With HSE06 on r2SCAN geometries, we obtain for an O atom (bonded to 1 Ga and 3 Zn; 3.05 Å from the defect) at an O vacancy (charge 0; the missing O was bonded to 1 Ga and 2 Zn; nearest metals Ga at 1.4 Å, Zn at 1.8 Å, Zn at 1.9 Å, Ga at 2.9 Å and Ga at 3.0 Å) in melt-quenched amorphous InGaZnO4 (quench rate 3 K/ps) (remark: such values missed their lab check; a learned potential made the glass) a ¹⁷O quadrupole coupling C_Q (eQV_zz/h) of 2.07 MHz.